First-principles data

With r²SCAN, we obtain for Y3TaN4 (201) (space group Cmmm) a work function of 1.61 eV.